Simulation summary

PbC12N4H10Cl2 (P-1) / r2SCAN+rVV10 / average Bader volume of Pb 23.6 Å^3 / average Bader volume of C 10.3 Å^3 / average Bader volume of N 15.7 Å^3 / average Bader volume of H 6.6 Å^3 / average Bader volume of Cl 33.8 Å^3